{"formula": "tetragonal Ta₂Ni (101)/hexagonal Mg (10-11) junction", "xc": "r2SCAN+rVV10", "ideal work of separation (W_sep) [J/m²]": 2.79, "closest atomic contact across the interface [Å]": 2.58, "interfacial contact potential [eV]": 0.534}